KP2TeO8 in P-3 was studied in r²SCAN, where its main component Vzz of the EFG tensor at Te equals 0.82 ×10²¹ V/m² and its Te quadrupolar asymmetry parameter ηQ equals 0.00. Ti5Co4Zn in P4/mmm was studied in r²SCAN, where its main component Vzz of the EFG tensor at Zn equals 0.18 ×10²¹ V/m², its Zn quadrupolar asymmetry parameter ηQ equals 0.00, its magnitude of CQ(Zn) equals 0.541 MHz and its highest ν_NQR(Zn) equals 0.162 MHz. Rh2Pt6Sn in P42/mnm was studied in r²SCAN, where its main component Vzz of the EFG tensor at Rh equals 1.03 ×10²¹ V/m², its Rh quadrupolar asymmetry parameter ηQ equals 0.20, its main component Vzz of the EFG tensor at Sn equals 3.93 ×10²¹ V/m² and its Sn quadrupolar asymmetry parameter ηQ equals 0.54. CaAg2SnBr6 in R-3 was studied in r2SCAN+rVV10, where its main component Vzz of the EFG tensor at Ag equals 0.92 ×10²¹ V/m², its Ag quadrupolar asymmetry parameter ηQ equals 0.00, its main component Vzz of the EFG tensor at Ca equals -0.09 ×10²¹ V/m², its Ca quadrupolar asymmetry parameter ηQ equals 0.00, its magnitude of CQ(Ca) equals 0.089 MHz and its highest ν_NQR(Ca) equals 0.019 MHz. NaBaScCl6 in P-31c was studied in r2SCAN+rVV10, where its main component Vzz of the EFG tensor at Cl equals 5.48 ×10²¹ V/m², its Cl quadrupolar asymmetry parameter ηQ equals 0.41, its magnitude of CQ(Cl) equals 10.8 MHz and its highest ν_NQR(Cl) equals 5.56 MHz. Within r²SCAN, Ba4CaTi5O15 in P4/mmm is found to have a main component Vzz of the EFG tensor at Ca of -0.29 ×10²¹ V/m², a Ca quadrupolar asymmetry parameter ηQ of 0.00, a magnitude of CQ(Ca) of 0.286 MHz and a highest ν_NQR(Ca) of 0.061 MHz. Within r²SCAN, La3Ir2 in R-3c is found to have a main component Vzz of the EFG tensor at La of 7.62 ×10²¹ V/m², a La quadrupolar asymmetry parameter ηQ of 0.55, a magnitude of CQ(La) of 38.0 MHz and a highest ν_NQR(La) of 7.87 MHz. TaRh2Zn in I4/mmm was studied in r²SCAN, where its main component Vzz of the EFG tensor at Ta equals -0.28 ×10²¹ V/m², its Ta quadrupolar asymmetry parameter ηQ equals 0.00, its magnitude of CQ(Ta) equals 21.1 MHz, its highest ν_NQR(Ta) equals 4.52 MHz, its main component Vzz of the EFG tensor at Rh equals -0.40 ×10²¹ V/m² and its Rh quadrupolar asymmetry parameter ηQ equals 0.00. Li3CoGa3O8 in R-3m was studied in r2SCAN+U, where its main component Vzz of the EFG tensor at Li equals 0.041 ×10²¹ V/m², its Li quadrupolar asymmetry parameter ηQ equals 0.20, its magnitude of CQ(Li) equals 0.040 MHz, its highest ν_NQR(Li) equals 0.020 MHz, its main component Vzz of the EFG tensor at Co equals 14.9 ×10²¹ V/m² and its Co quadrupolar asymmetry parameter ηQ equals 0.00. NiRhBi6 in C2/m was studied in r2SCAN+rVV10, where its main component Vzz of the EFG tensor at Ni equals -1.02 ×10²¹ V/m², its Ni quadrupolar asymmetry parameter ηQ equals 0.59, its magnitude of CQ(Ni) equals 3.99 MHz, its highest ν_NQR(Ni) equals 2.11 MHz, its main component Vzz of the EFG tensor at Rh equals -1.21 ×10²¹ V/m² and its Rh quadrupolar asymmetry parameter ηQ equals 0.53. NaBeScTe3 in Cmcm was studied in r2SCAN+rVV10, where its main component Vzz of the EFG tensor at Na equals -0.26 ×10²¹ V/m², its Na quadrupolar asymmetry parameter ηQ equals 0.03, its magnitude of CQ(Na) equals 0.649 MHz, its highest ν_NQR(Na) equals 0.325 MHz, its main component Vzz of the EFG tensor at Be equals 0.173 ×10²¹ V/m² and its Be quadrupolar asymmetry parameter ηQ equals 0.82. PbZr4(PO4)6 in R-3 was studied in r²SCAN, where its main component Vzz of the EFG tensor at Pb equals -23.5 ×10²¹ V/m², its Pb quadrupolar asymmetry parameter ηQ equals 0.00, its main component Vzz of the EFG tensor at P equals 0.99 ×10²¹ V/m² and its P quadrupolar asymmetry parameter ηQ equals 0.65. Cs2U3O8(TeO3)2 in P-1 was studied in r²SCAN, where its main component Vzz of the EFG tensor at Cs equals 4.14 ×10²¹ V/m², its Cs quadrupolar asymmetry parameter ηQ equals 0.99, its magnitude of CQ(Cs) equals 0.344 MHz, its highest ν_NQR(Cs) equals 0.066 MHz, its main component Vzz of the EFG tensor at Te equals -48.9 ×10²¹ V/m² and its Te quadrupolar asymmetry parameter ηQ equals 0.22. Within r2SCAN+U, Ca2FeNbO6 in P21/c is found to have a main component Vzz of the EFG tensor at Nb of -1.35 ×10²¹ V/m², a Nb quadrupolar asymmetry parameter ηQ of 0.77, a magnitude of CQ(Nb) of 10.4 MHz and a highest ν_NQR(Nb) of 1.65 MHz. C16H20FeN14S2 in P-1 was studied in r2SCAN+rVV10, where its main component Vzz of the EFG tensor at Fe equals -1.90 ×10²¹ V/m², its Fe quadrupolar asymmetry parameter ηQ equals 0.27, its main component Vzz of the EFG tensor at S equals 21.6 ×10²¹ V/m², its S quadrupolar asymmetry parameter ηQ equals 0.05, its magnitude of CQ(S) equals 36.2 MHz and its highest ν_NQR(S) equals 18.1 MHz. Cs2CoVSe4 in Fddd was studied in r2SCAN+rVV10, where its main component Vzz of the EFG tensor at Cs equals -1.83 ×10²¹ V/m², its Cs quadrupolar asymmetry parameter ηQ equals 0.67, its magnitude of CQ(Cs) equals 0.151 MHz, its highest ν_NQR(Cs) equals 0.031 MHz, its main component Vzz of the EFG tensor at Co equals 7.29 ×10²¹ V/m² and its Co quadrupolar asymmetry parameter ηQ equals 0.29.